Compound & Space group & Case & Theory & Remark & Result \\
\hline
gaseous WCl2(OH)⁻ & - & triplet, anion of: dichloro(hydroxo)tungsten & PBE0-D3(BJ)//ωB97X-D3(BJ) & the singlet is spin-contaminated, so the true gap is probably about twice this; a ground state's spin is unsure & E(singlet) − E(triplet) 0.35 eV \\
amorphous In-Ga oxide (In:Ga = 3:1) & - & O atom (bonded to 3 In and 1 Ga; 2.79 Å from the defect) at interstitial H (charge -1; as H on metal; nearest metals In at 1.8 Å, In at 2.2 Å, In at 2.5 Å, In at 3.0 Å and In at 3.1 Å) & HSE06 on r²SCAN geometries & such values missed their lab check; a learned potential made the glass; usually not the lowest form at this charge & ¹⁷O quadrupolar coupling constant C_Q 2.80 MHz \\
Al$_2$O$_3$ in non-crystalline form & - & one Ar atom & rev-vdW-DF2 on r²SCAN+rVV10 geometries & not checked against measurements; a learned potential made the glass; in some cells the gas only turns or shifts at the saddle, or a lower path may be missing, or counted from a lower form of the glass & 5-cell median of the bottleneck energy on the easiest diffusion path through the glass, relative to the most stable site 3.49 eV \\
ferroelectric LiTaO3 & R3c & Al on Li's site & hybrid DFT (HSE06) & this charge state isn't settled & nearest-neighbour Al–O distance, charge state +2 1.90 Å; displacement of Al from the lattice site in charge state +2 0.22 Å \\
porous organosilica glass (SiCOH) with Me/Si = 2/3 (simulation cell: Si$_{27}$C$_{18}$O$_{45}$H$_{54}$) & - & one Ne atom, at one cell's lowest site, centred 3 Å from the nearest atom of the undisturbed glass, closest contact Ne to H 2.99 Å & rev-vdW-DF2 on r²SCAN+rVV10 geometries & not checked against measurements; the glass is a bond-switching model & dissolution energy (referenced to the free gas, negative if favorable) -0.08 eV \\
gaseous CrCl & - & name: chromium monochloride & B2GP-PLYP-D3(BJ)//ωB97X-D3(BJ) & not checked against measurements; a ground state's spin is unsure & EA_ad 1.06 eV; VDE of the anion 1.23 eV \\
gas-phase dissociative ionization e⁻ + AlMe2(NH3) → AlMe(NH3) + CH3⁺ + 2 e⁻ & - & - & CCSD(T)//ωB97X-D3(BJ) & not checked against measurements & thermochemical onset at 0 K 12.08 eV \\
AlN (aluminum nitride) & - & Ge-on-N substitution (Ge$_\text{N}$), charge +1, spin 1, about Cs symmetry, nucleus: Al with 4 N at 1.86 to 2.28 Å and 1 Ge at 2.42 Å, 2.42 Å from the atom with the most spin & hybrid DFT (HSE06) & - & quadrupole coupling constant C$_Q$(²⁷Al) 15.7 MHz; EFG asymmetry parameter η 0.10; atomic spin population (Voronoi partitioning) 0.109 electrons; l = 0 projected spin population in the atom's PAW sphere -0.001 electrons; p-orbital spin population in the atom's PAW sphere 0.025 electrons; N$_d$↑ − N$_d$↓ in the atom's PAW sphere 0.020 electrons \\
gas-phase reaction GeH3(NEtMe) → GeH3 + NEtMe & - & - & ωB97M-V//PBE0-D3(BJ) & not checked against measurements & bond strength as the dissociation enthalpy at T = 298 K 288.6 kJ mol⁻¹; Gibbs free energy of reaction at 298 K and 1 bar 237 kJ mol⁻¹; Gibbs free energy of reaction at 500 K and 1 bar 202 kJ mol⁻¹; Gibbs free energy of reaction at 700 K and 1 bar 168 kJ mol⁻¹ \\
SiO$_2$(101) (α-cristobalite, single SiOH: 4.9 nm⁻²) & - & O atom (in BCl3HHfO2; bonded to B and Hf; accepting an H bond from O) of the adsorbed product of the step B-O-H* + HfCl4 → B-O-HfCl3* + HCl (earlier: BCl3 binds at O-H and loses Cl as HCl, then H2O replaces the grafted group's Cl with OH, releasing HCl (twice)), coverage 0.61 per nm² & r²SCAN on r²SCAN+rVV10 geometries & the product may have lower forms & ground-state partial charge on O from Bader analysis -1.44 e; final-state partial charge on O from Bader analysis, including the charge of the core hole -0.83 e; ΔN$_{Bader}$ of the adsorbate (core-hole state minus ground state, overestimates charge transfer) 0.14 \\
the gas-phase reaction Mg(EtCp)2 → Mg(EtCp) + EtCp & - & - & r²SCAN-D4//PBE0-D3(BJ) & not checked against measurements & bond strength as the dissociation enthalpy at T = 298 K 314.1 kJ mol⁻¹ \\
surface reaction Mo(NH$_2$)F$_5$(ads) → Mo(NH$_2$)F$_4$(ads) + F(ads) on the Mo/N-terminated (001) plane of β-Mo$_2$N & - & - & rev-vdW-DF2 & - & r(Mo···F) of the scissile bond in the transition structure 2.45 Å; ν$_{imag}$ of the transition state (magnitude, slab frozen) 218 1/cm; q$_{Bader}$(ads) at the TS -1.59 e; zero-point energy correction to the forward activation energy -0.02 eV \\
fluorine substituting for oxygen in amorphous indium gallium zinc oxide (In:Ga:Zn = 2:3:1) & - & mean over 3 sites with 2 In + 2 Ga around the replaced O & hybrid DFT (HSE06) & a learned potential made the glass; not checked against measurements & incorporation energy of ½F$_2$ into the O vacancy (initial charge 0, final charge +1, Fermi energy at the CBM, negative if exothermic) -4.46 eV; incorporation energy of ½F$_2$ into the O vacancy (initial charge +2, final charge +1, Fermi energy at the CBM, negative if exothermic) -4.69 eV \\
solid Al2(C5H12N2)(Me)4 & - & molecular crystal, space group P2/c, 2 formula units per primitive cell & PBE0-D4//rev-vdW-DF2 & the same calculation in rev-vdW-DF2 missed its lab check on differences between like compounds; melting and decomposition are ignored; this method overstates metal-organics' vapor pressures, on average over tenfold & log₁₀[p$_{vap}$(25 °C)/Pa] 0.4; log₁₀[p$_{vap}$(50 °C)/Pa] 1.6; log₁₀[p$_{vap}$(100 °C)/Pa] 3.6; log₁₀[p$_{vap}$(150 °C)/Pa] 5.0; subl. temp. (VP = 1 mmHg) 334 K \\
the gas-phase dissociative ionization e⁻ + SiF3(NH3) → SiF3 + NH3⁺ + 2 e⁻ & - & - & CCSD(T)//ωB97X-D3(BJ) & not checked against measurements & thermochemical onset at 0 K 10.53 eV \\
an O vacancy near the interface of amorphous Al2O3 on amorphous In3GaZn2O8 & - & 2.6 Å into the amorphous In3GaZn2O8 from interface 1, total charge 0, reaction: the O vacancy + H2 → 2 H on its cations & DFT (r2SCAN) & one path at one site in one model; the reactants have a lower arrangement; only H's modes are counted, with one too many at the saddle; not checked against measurements & ZPE(TS) − ZPE(initial state), H isotope -0.098 eV; ZPE correction to E$_a$,fwd with D in place of H -0.069 eV; ΔZPE‡_rev (H) -0.043 eV; ΔZPE‡_rev (D) -0.030 eV; zero-point vibrational energy (ZPVE) correction to the energy of reaction, with H -0.055 eV; ΔZPE of reaction for D -0.039 eV \\
aqueous [Zn(NH3)3(H2O)3]²⁺ & - & distorted octahedral, singlet & ωB97M-V/SMD//B3LYP-D4 with no outer waters & - & E$_{HOMO}$ -10.969 eV; orbital energy of the possibly diffuse LUMO 0.494 eV; continuum solvation energy -834.3 kJ mol⁻¹; electric dipole moment μ (centre-of-mass origin) 4.15 D \\
amorphous InGaZnO4 & - & Zn atom (bonded to 4 O; to 5 O without the defect; 2.27 Å from the defect) at an O vacancy (charge 0; the missing O was bonded to 1 In and 2 Zn; nearest metals Zn at 1.9 Å, In at 1.9 Å, Zn at 2.3 Å, Ga at 2.8 Å and Ga at 3.0 Å) & DFT (r2SCAN) & not checked against measurements; a learned potential made the glass; with the core hole its sign may differ & Zn 1s binding energy shift in the initial-state approximation, relative to the Zn mean in the pristine film 0.43 eV; Zn 1s BE shift (initial state only, same atom, defective minus pristine) 0.46 eV \\
rock-salt HfN & Fm-3m & r2SCAN structure & r²SCAN + SOC & - & ρλ at constant λ 6.76 ×10⁻¹⁶ Ω m² \\
gaseous Ru(CO)3(OH2) & - & name: aquatricarbonylruthenium & B2GP-PLYP-D3(BJ)//ωB97X-D3(BJ) & not checked against measurements & vertical ionization potential 8.07 eV; first adiabatic ionization energy 7.25 eV; vertical electron affinity EA_v 0.52 eV; adiabatic electron affinity (AEA) with the anion as a loose complex of fragments 1.32 eV; vertical detachment energy of the anion (weakly bound fragments) 2.64 eV \\
amorphous oxide of In and Ga in the atomic ratio 1:1 & - & Ga atom (bonded to 4 O; 2.75 Å from the defect) at an O vacancy holding one H (charge -1; as H on metal; the missing O was bonded to 3 In and 1 Ga; nearest metals In at 2.0 Å, Ga at 2.1 Å, In at 2.2 Å, In at 2.4 Å and Ga at 3.2 Å) & HSE06 on r²SCAN geometries & such values missed their lab check; a learned potential made the glass; it may ionize in a larger cell; metals trap two of the electrons, and in HSE06 such forms are almost never as stable as charge +1 & ⁷¹Ga NMR quadrupolar coupling parameter C_Q 8.5 MHz \\
the reaction 1/2 IrAl(s) + Al(C2H5)3(g) → 1/2 IrAl3(s) + 9/4 C(s) + 15/4 CH4(g) & - & - & rev-vdW-DF2 & this method missed its lab check, putting depositions too far uphill & reaction energy (electronic) -2.57 eV; reaction free energy ΔG(T = 200 °C, p$_i$ = 1 bar for each gas) -4.08 eV; reaction free energy ΔG(T = 300 °C, p$_i$ = 1 bar for each gas) -4.36 eV; reaction free energy ΔG(T = 400 °C, p$_i$ = 1 bar for each gas) -4.63 eV \\
unimolecular decomposition of RhF$_3$(g) to RhF$_2$(g) and F(g) & - & - & PBE0-D3(BJ)//ωB97X-D3(BJ) & not checked against measurements & bond dissociation energy at 0 K 2.52 eV \\
an adatom of K on free-standing monolayer phosphorene & - & - & hybrid DFT (HSE06) & depends on the cell's size; not checked against measurements & binding energy of the free neutral atom to the sheet (positive if bound) 1.52 eV \\
intermetallic K$_2$Au$_3$ & Immm & r2SCAN structure, axes a < b < c & LAK & - & average Fermi velocity 10.3 ×10⁵ m/s \\
sp²-bonded a-BN & - & one Ne atom, at one cell's bottleneck, in a ring of 8 B and 8 N atoms, centred 2.15 Å from the nearest atom of the undisturbed glass, closest contact Ne to N 2.33 Å & r²SCAN on r²SCAN+rVV10 geometries & not checked against measurements; the glass is a bond-switching model & permeation barrier (highest point on the lowest-barrier path through the glass, relative to the free gas) 0.75 eV; migration energy E$_m$ (deepest site to the peak of the lowest-barrier path across the glass) 0.76 eV \\
Rh & Fm-3m & cleavage through a sheet of Ge on Rh sites in the (111) plane, 4.0 Ge per nm² or 1 per 4 primitive cells of the plane, neutral cell, cut between atomic planes 2.19 Å apart & DFT (r2SCAN) & - & traction at a rigid opening displacement of 0.25 Å 26.7 GPa; traction at a rigid opening displacement of 0.45 Å 31.0 GPa; traction at a rigid opening displacement of 0.65 Å 28.9 GPa; traction at a rigid opening displacement of 0.9 Å 23.5 GPa; traction at a rigid opening displacement of 1.4 Å 13.2 GPa; traction at a rigid opening displacement of 2.2 Å 4.37 GPa \\
clean (001)-oriented slab of monoclinic HfO$_2$ & - & etch step *Hf + *OH + HF(g) → *Hf-F + H2O(g) (HF turning OH into H2O; once the site has reacted with 1 HF), 1.06 nm² cell & rev-vdW-DF2//r²SCAN+rVV10 & not checked against measurements; a better way to the gas may need less; a lower path may exist; the surface is metastable, as it has a lower form & effective barrier including desorption, defined as the largest rise from any state to a later state 1.70 eV \\
gaseous CF3SH & - & name: trifluoromethanethiol & binary-encounter-Bethe (BEB) theory on Hartree-Fock orbitals with an ωB97M-V threshold & not checked against measurements & electron energy E$_{max}$ at peak ionization cross section 99 eV \\
surface species SiI$_2$N(C(CH$_3$)(NCH$_3$))(CH$_3$) on Si-terminated NiSi$_2$(111) & - & - & rev-vdW-DF2 & - & net Bader charge of the adsorbate -0.41 e; work function shift on adsorption at 1 adsorbate per 1.15 nm² -0.67 eV; maximum harmonic vibrational wavenumber of the adsorbate 3066 1/cm \\
gas-phase ion-pair formation e⁻ + InEt(hmds) → InEt⁺ + hmds⁻ + e⁻ & - & hmds: bis(trimethylsilyl)amido & PBE0-D3(BJ)//ωB97X-D3(BJ) & not checked against measurements & thermochemical onset at 0 K 6.47 eV \\
bare monoclinic ZrO2(-111) & - & F atom (bonded to Zr of the surface) of reacted hexafluorobutadiene (split into C4F4 (on O and Zr) and 2 × F (on Zr)), coverage 0.75 per nm² & PBEsol ΔSCF on r²SCAN+rVV10 geometries & not checked against measurements; other products may be lower & F 1s CLS (ref. F bonded to C in C$_4$F$_6$ gas, heavy-neighbour distance 1.31 Å) -5.89 eV \\